When Mg2GeCuO4 [R3m] is calculated with PBE, the ρ is 4.891 g/cc, the mean distance to the closest neighbouring atom is 2.138 angstrom, the length of lattice vector a is 3.096 angstrom, the cell parameter along the c axis is 30.52 angstrom and the mean distance between the copper site and the 6 closest atoms is 2.239 angstrom.